Calculated properties

When neutral Sb_i in Ga3 Hf3 Sb3 Ti7 (P-62m, No. 189) (32-atom simulation cell, with respect to the elemental phases) is calculated with PET-OMAD-S (machine-learned potential), the defect formation energy is 0.05 eV.
When V substituting for Sr in scheelite-type SrMoO4 (I41/a) (1 in 8) is calculated with r²SCAN (remark: doubtful: two programs disagree under PBEsol), the largest spin moment on one atom is 2.310 μB.
We ran HISS on Ge1 In4 S3(1 0 0) surface (Pmmn, No. 59) (film 13.9 angstroms in thickness) (remark: doubtful: this k-mesh is coarse for a metal) and found that its work function is 3.82 eV.
When Bi1 Ir2 O6(11-20) surface (P-31m, No. 162) (film 5.3 angstroms in thickness) is calculated with HISS (remark: not the ground state), the largest spin moment on one atom is 0.303 μB.